Computed values

HSE06 hybrid DFT run on V_Si + 3 H near the Si3N4/Si(001) interface, depth in Si = 3.8 Å, relative to interface 1 (remark: one site in one model; includes a wider rearrangement of the stack; not checked against measurements) finished: binding energy (positive if bound) relative to 3 separate atoms of interstitial H 8.5 Å into the Si (Fermi level at the VBM of Si) = 4.31 eV